Within WC, CsCu3S2 [P-3m1] (-3% uniaxial strain along [1-100]) (remark: doubtful) is found to have a mean electron effective mass of 0.47 electron masses.
ScGaO3 [C2/m] was studied in PBEsol, where its mean electron effective mass equals 0.43 electron masses.
zinc-blende HfC (-1.5% uniaxial strain along [001]) was studied in GLLB-SC (remark: doubtful), where its mean electron effective mass equals 0.53 electron masses.
Within PBE, Zn3S2Se [P3m1] (at 6 GPa) is found to have a mean electron effective mass of 0.17 electron masses.